Calculated properties

CCrFeN in #187, 3 + 3 superlattice; PBE; net moment: 0.7 μB/atom
Fe₄MnPd₂Pt in #47, 1 + 1 superlattice; revPBE; net moment: 1.9 μB/atom
CoCu₂Ni₄Pt in #156, 1 + 1 superlattice; PBE; net moment: 0.5 μB/atom
ClFTi in #194; PBE (remark: doubtful); net moment: 0.3 μB/atom
FePb₂Se₂Te in #156; WC; net moment: 0.7 μB/atom
Co3SiGe in P-6m2, 1 + 1 superlattice; r2SCAN+rVV10; net moment: 0.5 μB/atom
CCr₂N₃Ti₂ in #35, 2 + 2 superlattice; PBEsol; net moment: 0.5 μB/atom
CoRu₂W in #187; PBE; net moment: 0.4 μB/atom
CoFe₂Mn₂NiPt₂ in #7, 2 + 2 superlattice; LDA; net moment: 1.7 μB/atom
Ca2ScReO6 in Fm-3m; r²SCAN (remark: doubtful); net moment: 0.2 μB/atom
L10 NiPd in #123, 1 + 1 superlattice; PBE; net moment: 0.5 μB/atom
CoMnNiPd in #47; PBEsol; net moment: 1.4 μB/atom
S₂Se₂SnV in #156, 2 + 2 superlattice; r2SCAN+rVV10; net moment: 0.2 μB/atom
CoNiAl2 in P4/mmm; LDA; net moment: 0.1 μB/atom
Co₃Ni in #44; LDA; net moment: 1.4 μB/atom
C₂TaV in #187; PBE; net moment: 0.2 μB/atom
Sb2FeGaO6 in R3; LDA (remark: not the ground state); net moment: 0.5 μB/atom
CoCu in #164; PBE; net moment: 0.8 μB/atom
ordered Sr₀.₅Ca₀.₅FeO₂ in #123, 2 + 2 superlattice; r²SCAN; net moment: 0.9 μB/atom
MnNPSn in #156; PBEsol; net moment: 0.5 μB/atom
FeI2, sheet, two layers, parallel, I over Fe; PBE; net moment: 1.3 μB/atom
CrSe₂, freestanding sheet, two layers, turned 180°, Se over Cr; r2SCAN+rVV10; net moment: 0.8 μB/atom
IrPt2Cu3 in P3m1; PBEsol; net moment: 0.1 μB/atom
Fe2CoPt3Rh2 in Pmm2; PBEsol; net moment: 1.2 μB/atom